Within DFT (LDA), Y2PdSn (Amm2) is found to have a formation enthalpy of -0.83 eV per atom.
SrCaAu2Ga2 (P-3m1) ([1-100] axis strained uniaxially by -0.75%) was studied in LAK, where its DOS within ~0.2 eV of EF equals 0.484 states/eV per atom.
Within DFT-r2SCAN, Nb3CrRu4 (Im-3m) is found to have a softest optical mode frequency at q = 0 (negative if unstable) of 69.09 cm^-1.
Within DFT-r2SCAN, Be5Sc (P6/mmm) is found to have a resistivity ρ at 300 K of 9.7 micro-ohm cm.
Within DFT-PBEsol, AlHfBi (P4/nmm) is found to have a softest optical mode frequency at q = 0 (negative if unstable) of 55.89 cm^-1.
Within DFT-PBEsol, YInGa2N4 (I-4) is found to have a cell volume per atom of 13.8 Å^3/atom.
Cd2HfSnO6 (R3) ((0001) in-plane biaxial strain of +3%, no out-of-plane cell relaxation) was studied in DFT-r2SCAN, where its ΔE vs. the undeformed cell equals 31.60 meV atom⁻¹ and its mean in-plane stress σ∥ (positive = tensile) equals 12.51 GPa.
Within DFT-r2SCAN, Cs4HFBr2 (P2/m) is found to have a theoretical density of 3.873 g cm⁻³, an avg. NN distance rNN of 3.248 Å, an a of 8.173 Å, a lattice parameter b of 4.722 Å, a c of 8.357 Å and a lattice angle β of the conventional cell of 109.0 deg.
KAgSnF6 (P312) was studied in SevenNet-0+D3(BJ) (machine-learned potential), where its G_Hill equals 7.46 GPa, its Young's modulus E in the Hill approximation equals 20.25 GPa, its single-crystal elastic constant C11 equals 45.37 GPa, its single-crystal elastic constant C12 equals 33.59 GPa, its single-crystal elastic constant C13 equals 17.43 GPa and its single-crystal elastic constant C33 equals 19.74 GPa.
Within DFT-HSE06, Ti3Au (P4/mmm) (remark: without LO-TO splitting) is found to have a highest optical phonon frequency at Γ of 264 cm^-1.
Within DFT-PBEsol, Sr4SbBr5 (C2/m) is found to have a conduction-band effective mass of 0.44 m0.
Within DFT-r2SCAN, Li2RbPS4 (I-42m) (remark: without LO-TO splitting) is found to have a highest optical phonon frequency at Γ of 538 cm^-1.
Within DFT-HSE06, VSb2 (I4/mcm) (in the FeSb2 lattice) is found to have a softest optical mode frequency at q = 0 (negative if unstable) of 100.7 cm^-1.
Within DFT-r2SCAN, FeIn3 (P42/mnm) (in the RuIn3 lattice) is found to have a DOS within ~0.4 eV of EF of 0.446 states/eV per atom, a spin polarization near the Fermi level of -1.39 % and a largest atomic spin magnetic moment of 2.475 μB.
HfZrGe2As2 (P4mm) was studied in optPBE-vdW, where its calculated band-gap energy equals 0.00 eV.
Al5NAs2PSb (Cm) was studied in DFT-PBEsol, where its Γ-point frequency of the computational cell's topmost phonon branch equals 656.9 cm^-1 and its ΔH_mix relative to Al5NAs3Sb (Cm) and Al5NP3Sb (Cm) equals -1.603 meV atom⁻¹.